First-principles data

With DFT (r2SCAN), we obtain for C on Si's site next to C on Si's site in 3C-SiC in F-43m (3C polytype, charge +2, Cs symmetry, local vibrational mode: the 5th highest of 6, mostly of atoms other than the defect's C and C, in a phonon gap) (remark: its lab check passed, but had no case like this; the structure may be metastable in r2SCAN) a harmonic vibrational frequency of 697 cm^-1.

With RPBE at r2SCAN's lattice, we obtain for hydrogen at an interstitial site neighboring a vacant indium site in CuAu-I ordered In0.5Ga0.5As (In and Ga in alternate (001) planes (the real alloy is mostly random), charge -1, Cs symmetry, local vibrational mode: the 2nd highest of 3, a bend or wag of H across its bond to As) an ω_harm (64-site cell, 1 k-point) of 574 cm^-1.

Calculations on oxygen at an interstitial site neighboring a vacant germanium site in zinc blende Si0.5Ge0.5 (an ordered alloy, charge 0, C2v symmetry, local vibrational mode: the 3rd highest of 5, mostly of atoms other than the defect's O) with RPBE at r2SCAN's lattice yield an ω_harm (64-site cell, 1 k-point) of 418 cm^-1.

With rev-vdW-DF2, we obtain for the band of the Hf-O stretch of OH bonded to two Hf (mixed with the bend of OH bonded to two Hf; one mode per cell) at the reacting site after the step (O)2HfCl2* + H2O → (O)2HfCl(OH)* + HCl (earlier: HfCl4 binds at O-H and loses Cl as HCl, then the grafted group loses Cl as HCl to another O-H) on HfO2(-111) (monoclinic, hydroxylated, terminal OH 2.3/nm², bridging OH 2.3/nm²) (simulation cell of 1.3 nm²) (remark: such values missed their lab check in r2SCAN+rVV10; the product may have lower forms) a harmonic frequency of 550 cm^-1.

Calculations on the band of the antisymmetric La-O stretch of O bonded to Hf and three La (mixed with the Hf-O stretch of OH bonded to Hf and two La; skeletal bend at La bonded to eight O; one mode per cell) at the reacting site after the step O-H* + HfCl4 → O-HfCl3* + HCl on hydroxylated hexagonal La2O3(0001) surface with 10.0 OH/nm² (simulation cell of 1.2 nm²) with rev-vdW-DF2 (remark: such values missed their lab check in r2SCAN+rVV10; one of several forms of this termination; the product may have lower forms) yield a harmonic frequency of 412 cm^-1.

Calculations on a loss peak (mostly the Si-H stretch of SiH bonded to three Si) in the infrared difference spectrum (after less before, reacting groups only, field normal to the surface, 20 cm-1 line width) of the step Br* + H* → HBr(g) (at the two atoms of one dimer (Si-Br and Si-H)) on otherwise uncovered (001) face of silicon in its 2×1 reconstruction (simulation cell of 2.4 nm²) with r2SCAN+rVV10 (remark: the product may have lower forms) yield a harmonic frequency of 2175 cm^-1.

With r2SCAN+rVV10, we obtain for a gain peak (mostly the symmetric B-H stretch of BH2 bonded to two Ge) in the infrared difference spectrum (after less before, reacting groups only, field normal to the surface, 20 cm-1 line width) of the step BH3(g) → BH2* + H* (at the two atoms of one dimer (bare Ge and bare Ge)) on bare Ge(001)-2×1 (simulation cell of 2.6 nm²) (remark: other bonds also changed, which the equation doesn't show; the product may have lower forms) a harmonic frequency of 2488 cm^-1.

With r2SCAN+rVV10, we obtain for the band of the Si-O stretch of OH bonded to Hf and Si (one mode per cell) at the reacting site after the step O-H* + Hf(NEtMe)4 → O-Hf(NEtMe)3* + HNEtMe on α-cristobalite SiO2(101) surface with 4.9 single silanol groups per nm² (simulation cell of 1.6 nm²) (remark: such values missed their lab check in r2SCAN+rVV10; the product may have lower forms) a harmonic frequency of 876 cm^-1 and a harmonic frequency of the deuterated isotopologue (D replacing H) of 874 cm^-1.